DFT results

1. hexagonal barium bromide: DFT-PBEsol average high-frequency dielectric constant 3.896, directionally averaged long-wavelength refractive index 1.974, optical birefringence (extraordinary minus ordinary) -0.029; vs expt.: BaBr2 (orthorhombic, Pnma): refractive index = 1.75 (at 589 nm)
2. Ca3Ba3Se5S (space group Cm, no. 8): DFT-r2SCAN average high-frequency dielectric constant 4.939, directionally averaged long-wavelength refractive index 2.222
3. lanthanum yttrium oxide La3YO6 (space group Cm, no. 8): DFT-PBEsol average high-frequency dielectric constant 4.813, directionally averaged long-wavelength refractive index 2.194
4. potassium gold hydride KAuH3 (space group I4/mmm, no. 139): DFT-PBEsol (remark: doubtful) average high-frequency dielectric constant 9.387, directionally averaged long-wavelength refractive index 3.064
5. Al5P2As3 (space group C2): r2SCAN+D4 average high-frequency dielectric constant 7.862, directionally averaged long-wavelength refractive index 2.804
6. Ga2Te2Se (space group I4_1md, no. 109): DFT-PBEsol (remark: doubtful) average high-frequency dielectric constant 7.663, directionally averaged long-wavelength refractive index 2.768
7. FrAt (space group Pm-3m): DFT-PBEsol average high-frequency dielectric constant 4.065, directionally averaged long-wavelength refractive index 2.016, optical birefringence (extraordinary minus ordinary) 0.000
8. CsYLuF7 (space group Amm2): AK13 average high-frequency dielectric constant 2.107, directionally averaged long-wavelength refractive index 1.451